Calculated properties

Task: estimate the rVV10 result for the point defect Hg$_{\mathrm{Ga}}$ (site 2 of 4) in ordered Ga$_{0.5}$Al$_{0.5}$Te$_{0.125}$Se$_{0.875}$ [P3m1] (1-in-16 replacement) (remark: doubtful: the moment doesn't fit the electron count, so bands are partly filled on this k-mesh).
Answer: net μ$_{spin}$ per cell 0.715 Bohr magnetons and largest atomic spin magnetic moment 0.044 Bohr magnetons